Calculated properties

Crystal	Case	Theory	Remark	Total electron-impact ionization cross section at 100 eV [Å²]	Total electron-impact ionization cross section at 200 eV [Å²]	Total electron-impact ionization cross section at 500 eV [Å²]	Total electron-impact ionization cross section at 1000 eV [Å²]
gaseous LiF	name: lithium fluoride	binary-encounter-Bethe (BEB) theory on G0W0 levels//ωB97X-D3(BJ)	not checked against measurements	3.27	2.82	1.79	1.12
gaseous PH2Cl	name: chlorophosphine	binary-encounter-Bethe (BEB) theory on G0W0 levels//ωB97X-D3(BJ)	not checked against measurements	7.46	5.60	3.14	1.86
gaseous BuPO3H2	name: butylphosphonic acid	binary-encounter-Bethe (BEB) theory on G0W0 levels//ωB97X-D3(BJ)	not checked against measurements	19.2	15.7	9.44	5.77
gaseous InH3(OH2)	name: aquatrihydridoindium	binary-encounter-Bethe (BEB) theory on G0W0 levels//ωB97X-D3(BJ)	not checked against measurements	8.15	6.72	4.14	2.58
gaseous GeMe(OH)3	name: trihydroxy(methyl)germane	binary-encounter-Bethe (BEB) theory on G0W0 levels//ωB97X-D3(BJ)	not checked against measurements	11.9	9.85	5.98	3.67
gaseous HOCH2CH2OH	name: ethylene glycol	binary-encounter-Bethe (BEB) theory on G0W0 levels//ωB97X-D3(BJ)	not checked against measurements	9.36	7.80	4.75	2.92
gaseous InH(OH)2	name: hydridodihydroxoindium	binary-encounter-Bethe (BEB) theory on G0W0 levels//ωB97X-D3(BJ)	not checked against measurements	8.81	7.59	4.81	3.02
gaseous SiH(OMe)3	name: trimethoxysilane	binary-encounter-Bethe (BEB) theory on G0W0 levels//ωB97X-D3(BJ)	not checked against measurements	17.0	13.9	8.35	5.11
gaseous GeMe3Cl	name: chlorotrimethylgermane	binary-encounter-Bethe (BEB) theory on G0W0 levels//ωB97X-D3(BJ)	not checked against measurements	15.9	12.2	6.96	4.16
gaseous ScCl2(OiPr)	name: dichloro(isopropoxo)scandium	binary-encounter-Bethe (BEB) theory on G0W0 levels//ωB97X-D3(BJ)	not checked against measurements	20.0	15.9	9.30	5.63
gaseous NiCl(OH)	name: chloro(hydroxo)nickel	binary-encounter-Bethe (BEB) theory on G0W0 levels//ωB97X-D3(BJ)	not checked against measurements	8.36	7.38	4.84	3.09
gaseous TiCl3(dmae)	name: trichloro(2-dimethylaminoethoxo)titanium	binary-encounter-Bethe (BEB) theory on G0W0 levels//ωB97X-D3(BJ)	not checked against measurements	28.2	22.4	13.2	7.97
gaseous CrCl3	name: chromium trichloride	binary-encounter-Bethe (BEB) theory on G0W0 levels//ωB97X-D3(BJ)	not checked against measurements	12.9	10.3	6.13	3.74
gaseous Ta(SiH3)F4	name: tetrafluoro(silyl)tantalum	binary-encounter-Bethe (BEB) theory on G0W0 levels//ωB97X-D3(BJ)	not checked against measurements	12.7	10.9	6.89	4.31
gaseous CF3CH2I	name: 1,1,1-trifluoro-2-iodoethane	binary-encounter-Bethe (BEB) theory on G0W0 levels//ωB97X-D3(BJ)	not checked against measurements	12.0	10.0	6.17	3.82
gaseous BMe2(OiPr)	name: isopropoxydimethylborane	binary-encounter-Bethe (BEB) theory on G0W0 levels//ωB97X-D3(BJ)	not checked against measurements	18.1	14.4	8.48	5.14
gaseous H2O2	name: hydrogen peroxide	binary-encounter-Bethe (BEB) theory on G0W0 levels//ωB97X-D3(BJ)	not checked against measurements	4.16	3.62	2.29	1.43
gaseous CrO2(OEt)2	name: diethoxodioxochromium	binary-encounter-Bethe (BEB) theory on Hartree-Fock orbitals with an ωB97M-V threshold	not checked against measurements; its ionization threshold is unsure	17.7	15.1	9.41	5.85
gaseous PH2(CF3)	name: (trifluoromethyl)phosphine	binary-encounter-Bethe (BEB) theory on G0W0 levels//ωB97X-D3(BJ)	not checked against measurements	8.80	7.62	4.83	3.02
gaseous HI	name: hydrogen iodide	binary-encounter-Bethe (BEB) theory on G0W0 levels//ωB97X-D3(BJ)	not checked against measurements	5.29	3.81	2.07	1.22
gaseous MnO2	name: manganese dioxide	binary-encounter-Bethe (BEB) theory on G0W0 levels//ωB97X-D3(BJ)	not checked against measurements	6.69	5.97	3.90	2.48
gaseous C6F12O	name: perfluoro(2-methyl-3-pentanone)	binary-encounter-Bethe (BEB) theory on G0W0 levels//ωB97X-D3(BJ)	not checked against measurements	23.0	21.5	14.4	9.25
gaseous NbCl5(NCMe)	name: (acetonitrile)pentachloroniobium	binary-encounter-Bethe (BEB) theory on G0W0 levels//ωB97X-D3(BJ)	not checked against measurements	27.9	21.7	12.5	7.50
gaseous CrO2Cl(NH2)	name: amidochlorodioxochromium	binary-encounter-Bethe (BEB) theory on G0W0 levels//ωB97X-D3(BJ)	not checked against measurements	12.2	10.3	6.36	3.94